Computed values

intermetallic RbLi4La in P6/mmm by PBE => calculated energy gap 0.00 eV